Simulation summary

PBEsol run on cubic aluminum in Fm-3m, cubic, random distribution of Zn on the Al sublattice, defect-to-lattice-site ratio 12.0:100 finished: typical Zn–Zn nearest-neighbor distance = 2.82 angstrom, typical shortest Zn–Al distance for each Zn atom = 2.80 angstrom, typical Al–Al nearest-neighbor distance = 2.82 angstrom
r²SCAN on HSE06 geometries run on wurtzite aluminum nitride, Zr_Al-S_N, charge -1, spin 1/2, about C1 symmetry, nucleus: Al with 4 N at 1.86 to 1.96 Å, 2.68 Å from the atom with the most spin (remark: the ground state is unsure; the isotropic part lacks core polarization) finished: isotropic ²⁷Al HFCC = -3.98 MHz, ²⁷Al dipolar hyperfine coupling b (A_∥ = a_iso + 2b) = 2.69 MHz
r²SCAN run on gallium zinc oxide (amorphous, 1 Ga per 5 Zn), Zn atom (bonded to 4 O; 1.80 Å from the defect) at an O vacancy (charge +2; the missing O was bonded to 1 Ga and 3 Zn; nearest metals Zn at 1.8 Å, Zn at 2.1 Å, Zn at 2.3 Å, Ga at 2.5 Å and Zn at 3.2 Å) (remark: not checked against measurements; a learned potential made the glass; without the cell's charged background, about 0.2 eV higher per unit of positive charge; with the core hole its sign may differ) finished: Zn 1s binding energy shift in the initial-state approximation, relative to the Zn mean in the pristine film = 0.16 eV, initial-state Zn 1s core-level binding energy shift relative to the same atom in the defect-free structure = 0.12 eV
PBEsol on HSE06 geometries run on sinoite (disilicon dinitride oxide), vanadium dopant on a Si site, charge 0, spin 1/2, about C1 symmetry, nucleus: Si with 1 O at 1.62 Å and 3 N at 1.71 to 1.73 Å, 3.16 Å from the atom with the most spin (remark: the isotropic part lacks core polarization) finished: ²⁹Si Fermi contact term = -30.8 MHz, b(²⁹Si) (A∥ = a + 2b) = -1.70 MHz
ωB97M-V/SMD//B3LYP-D4 run on the transition state in the aqueous cleavage of the Ge-Si bond of Ge(SiH3)2(OH)-SiH3 (a cluster model of SiGe) by water (helped by H3PO4), 3 further explicit waters, etchant at 1 mol/L, direct path with no adduct; at this point: Ge-O forms, Ge-Si breaks and 2 H transfers finished: Wiberg bond order between the central Ge and the leaving Si = 0.10, intrinsic atomic orbital (IAO) charge on the Ge center = 0.75 e, IAO atomic charge on the departing Si atom = -0.14 e, Wiberg bond order (WBO) of the forming germanium–oxygen bond = 0.65
r²SCAN run on amorphous indium gallium zinc oxide with an atomic ratio of In:Ga:Zn = 3:1:2, Ga atom (bonded to 4 O; 3.80 Å from the defect) at an O vacancy holding one H (charge -1; as H on metal; the missing O was bonded to 1 In and 2 Zn; nearest metals Zn at 1.8 Å, Zn at 2.0 Å, In at 2.1 Å, In at 3.3 Å and Ga at 3.4 Å) (remark: such values missed their lab check; a learned potential made the glass; it may ionize in a larger cell; metals trap two of the electrons, and in HSE06 such forms are almost never as stable as charge +1) finished: C_Q(⁷¹Ga) = 14.6 MHz, η_Q = 0.74
PBEsol run on bare Mo(110), band of the umbrella of CH3 bonded to Al (one mode per cell) at the reacting site after the step AlHMe2 → AlMe2* + H*, 1.1 nm² cell (remark: such values missed their lab check in r2SCAN+rVV10; the product may have lower forms) finished: wave number (harmonic) = 1128 1/cm
rev-vdW-DF2 run on SiH3CH3 adsorbed on Si-terminated MnP-type RhSi(011) (axes b < a < c) precovered with 4.4 PF3 per nm², 1.58 nm² surface supercell (remark: this method missed its lab check on clean surfaces) finished: adsorption energy (negative values indicate binding) = -0.30 eV